ordered Ga0.5Al0.5N (P4/mmm) was studied in LMBJ, where its calculated band-gap energy equals 2.76 eV.
Within HSE06, HfMn3Ti2V6 (Immm) (-1.2% biaxial strain in the (001) plane) is found to have a calculated band-gap energy of 0.00 eV.
CdHg2S4Zn (I-42m) was studied in PBEsol, where its Debye temperature from elastic constants equals 208.2 K.
Cs2Cd2SnTe4 (C2/m) was studied in HSE06, where its cell volume per atom equals 39.0 Å3/atom.
Within AM05, BiCuIn (P63mc) is found to have an enthalpy of formation of 0.12 eV atom⁻¹.
rock-salt CTi (+2% uniaxial strain along [111], other dimensions held) was studied in r²SCAN, where its calculated band-gap energy equals 0.00 eV.
Within MACE-MPA-0 (machine-learned potential), ScPtPdIn (F-43m) (-3.6% biaxial strain in the (111) plane) is found to have a cell volume per atom of 17.2 Å3/atom.
Within rVV10, HfZrSnSe6 (P312) (-1% biaxial strain in the (0001) plane) is found to have a lowest zone-center optical phonon frequency (negative if imaginary) of 33.41 cm⁻¹.
Within r²SCAN, InPdTi6 (Pm-3) is found to have an enthalpy of formation of -0.25 eV atom⁻¹.
AlGe2LaTi (I-4m2) was studied in HSE06, where its calculated band-gap energy equals 0.00 eV.
Within PBEsol, ordered Ga0.5Al0.5P (P-4m2) (remark: without LO-TO splitting) is found to have a highest-frequency Γ mode without LO–TO splitting of 434 cm⁻¹.
Within r²SCAN, Au6GaHf3Zn2 (Immm) (remark: without LO-TO splitting) is found to have a highest-frequency Γ mode without LO–TO splitting of 151 cm⁻¹.